tungstenite (S2W) (P63/mmc), La_W center / DD-RSH-CAM (remark: a charge may not be stable; this method missed its lab check) / lowest value of q among the stable charge states: -3 e